Calculated properties

According to HISS, an O vacancy near the interface of orthorhombic HfO2(100) on amorphous SiO2 (0.3 Å into the orthorhombic HfO2 from interface 1) (remark: one site in one model; the same calculation in HSE06 missed its lab check) has an ε(0/-1) − E_VBM (orthorhombic HfO2) of 5.74 eV and an ε(-1/-2) − E_VBM (orthorhombic HfO2) of 5.87 eV.